- bare Ru(0001), reaction [C6H5N]H* + Hf(OtBu)4 → [C6H5N]Hf(OtBu)3* + tBuOH (Hf(OtBu)4 = tetrakis(tert-butoxo)hafnium) at a full inhibitor layer of aniline (bound by aniline → C6H6N* + ½ H2; 1.9 per nm²), 1.57 nm² cell, gas at 10 Pa: transition-state theory on optB88-vdW//r2SCAN+rVV10 (remark: not checked against measurements; with estimated vibrations) log10(r_net / s⁻¹) per site at 150 °C, competing reactions neglected 3.9, log10(r_net / s⁻¹) per site at 250 °C, competing reactions neglected 3.2, log10(r_net / s⁻¹) per site at 350 °C, competing reactions neglected 1.9